Calculated properties

Within GGA-PBEsol, hcp Hf is found to have an in-plane ρλ product of 15.01 10⁻¹⁶ Ω m² and a product of resistivity and electron mean free path along the c direction of 11.54 10⁻¹⁶ Ω m². MoV2C2 [R-3m] was studied in GGA-PBEsol, where its in-plane ρλ product equals 6.940 10⁻¹⁶ Ω m², its product of resistivity and electron mean free path along the c direction equals 5.918 10⁻¹⁶ Ω m², its Poisson's ratio (Hill) equals 0.270, its longitudinal wave velocity of the polycrystalline aggregate equals 7.947 km s⁻¹, its polycrystalline transverse sound velocity equals 4.460 km s⁻¹ and its Θ$_{D}$ (elastic) equals 674.8 K. Within r2SCAN meta-GGA, AuZr$_{3}$ [P4/mmm] (in the unit cell of Nb$_{3}$Au) is found to have an in-plane ρλ product of 6.485 10⁻¹⁶ Ω m² and a product of resistivity and electron mean free path along the c direction of 9.721 10⁻¹⁶ Ω m². GaAuTiSc [P4mm] was studied in r2SCAN meta-GGA, where its in-plane ρλ product equals 10.53 10⁻¹⁶ Ω m² and its product of resistivity and electron mean free path along the c direction equals 18.08 10⁻¹⁶ Ω m². Within r2SCAN meta-GGA, Sc2SbS [R3m] is found to have an in-plane ρλ product of 15.67 10⁻¹⁶ Ω m² and a product of resistivity and electron mean free path along the c direction of 37.20 10⁻¹⁶ Ω m². Al$_{2}$NiRuTi$_{2}$ [P$\bar{6}$m2] was studied in GGA-PBEsol, where its in-plane ρλ product equals 12.47 10⁻¹⁶ Ω m², its product of resistivity and electron mean free path along the c direction equals 9.418 10⁻¹⁶ Ω m², its Poisson's ratio (Hill) equals 0.363, its longitudinal wave velocity of the polycrystalline aggregate equals 6.097 km s⁻¹, its polycrystalline transverse sound velocity equals 2.829 km s⁻¹ and its Θ$_{D}$ (elastic) equals 393.1 K. Within GGA-PBEsol, ScLaSe$_{2}$ [P4/mmm] (in the unit cell of YScSe$_{2}$) is found to have an in-plane ρλ product of 10.33 10⁻¹⁶ Ω m² and a product of resistivity and electron mean free path along the c direction of 10.17 10⁻¹⁶ Ω m². Rh$_{3}$Pd [P$\bar{6}$m2] was studied in r2SCAN meta-GGA, where its in-plane ρλ product equals 4.663 10⁻¹⁶ Ω m² and its product of resistivity and electron mean free path along the c direction equals 4.557 10⁻¹⁶ Ω m².